First-principles data

According to r²SCAN, CaK<sub>2</sub>MgP<sub>2</sub> [P-4m2] has an electron effective mass of 0.24 electron masses. According to WC, TaPt [P4/nmm] (+3% biaxial strain in the (100) plane, other dimensions held) has a density of states within about 0.2 eV of the Fermi level of 0.486 states/eV per atom and a mean Fermi velocity of 5.482 10⁵ m/s. According to mTASK, CuI<sub>5</sub>Na<sub>4</sub> [Immm] has an electron effective mass of 1.05 electron masses. At the WC level, AlI<sub>6</sub>In<sub>2</sub>Rb [R3] (remark: doubtful: it includes the strain energy of another functional's geometry) shows a formation energy of -0.84 eV per atom.